Calculated properties

Rb2Li2HfSe4 in C222 by r2SCAN => formation energy -1.52 eV/atom
tetragonal Ag2HgGeTe4 in I-42m, no. 121 by HSE06 (remark: doubtful: the gap is so narrow that the bands may be inverted) => hole mass (harmonic mean over directions) 0.079 m_e
MnCo2Al in Fm-3m, -0.8% biaxial strain in the (001) plane by WC => density of states within about 0.2 eV of the Fermi level 0.528 states/eV per atom, mean Fermi velocity 1.630 10⁵ m/s, spin polarisation near the Fermi level 84.78 %, largest spin moment on one atom 2.562 μB
hexagonal dihafnium selenide (Hf2Se) in P6_3/mmc, no. 194 by HSE06 => volume 20.9 Å³/atom